formula & system & theory & remark & ground-state QTAIM charge of Ni [e] & final-state Bader charge of Ni, including the core-hole charge [e] \\
\hline
NiSi(010) (clean surface, Pnma indexing, b = shortest axis) & surface Ni atom (bonded to 4 Si, and to Se of the adsorbate; 0.2 Å above the adsorbate-free surface's top heavy atom) beside intact adsorbed H2Se, surface coverage 0.89 nm⁻² & r2SCAN on r2SCAN+rVV10 geometries & the thin slab distorts; the surface is metastable, as it has a lower form; at best metastable, as a reacted form is lower & -0.41 & -0.03 \\
clean NiAl(110) slab & surface Ni atom (bonded to 6 Al and 4 Ni, and to O of the adsorbate; 0.1 Å below the adsorbate-free surface's top heavy atom) beside reacted acetic acid (split into C2H3O (on Al and Ni) and OH (on Al and Ni)), surface coverage 1.08 nm⁻² & r2SCAN on r2SCAN+rVV10 geometries & other products may be lower & -1.31 & -0.57 \\